DFT results

Task: estimate the PBEsol result for RaPtBr3Cl3 (Cm, no. 8).
Answer: ΔH_f -1.21 eV atom⁻¹

Q: What does r2SCAN give for LaAlGeO5 (C2/c, no. 15)?
A: The ΔH_f is -2.99 eV atom⁻¹.

Task: estimate the BEEF-vdW result for HgZn2S2Te (P3m1, no. 156) (remark: doubtful: it includes the strain energy of another functional's geometry).
Answer: ΔH_f -0.42 eV atom⁻¹

Task: estimate the N12 result for ZrPtSi (P-62m, no. 189) (remark: doubtful: it includes the strain energy of another functional's geometry).
Answer: ΔH_f -1.27 eV atom⁻¹

Q: What does HSE06 give for Mg2ScSn3 (Cmmm, no. 65) (remark: doubtful: it includes the strain energy of another functional's geometry)?
A: The ΔH_f is -0.30 eV atom⁻¹.

Task: estimate the AM05 result for CsAgTeS3 (P21/c, no. 14) (remark: doubtful: it includes the strain energy of another functional's geometry).
Answer: ΔH_f -0.38 eV atom⁻¹

Q: What does OFR2 give for Y7Pt2Se2 (Imm2, no. 44) (remark: doubtful: it includes the strain energy of another functional's geometry)?
A: The ΔH_f is -1.21 eV atom⁻¹.

Q: What does PBEsol give for calcium metagermanate (C2/c, no. 15)?
A: The ΔH_f is -2.38 eV atom⁻¹.
Experimentally, CaGeO3 (triclinic, P-1) has a formation enthalpy of -1285.3 kJ/mol (298 K).

Task: estimate the MACE-MPA-0 (machine-learned potential) result for AuSn2Bi (R3m).
Answer: ΔH_f -0.05 eV atom⁻¹

Q: What does optPBE-vdW give for a two-dimensional (2D) nanosheet of SiSb2Te4 (R-3m, no. 166) (1 layer)?
A: The ΔH_f is 0.02 eV atom⁻¹.

Task: estimate the LDA result for HfNi2Si2 (P4/nmm, no. 129) (remark: doubtful: it includes the strain energy of another functional's geometry).
Answer: ΔH_f -0.84 eV atom⁻¹

Task: estimate the PBEsol result for Au8Al (C2/m, no. 12).
Answer: ΔH_f -0.12 eV atom⁻¹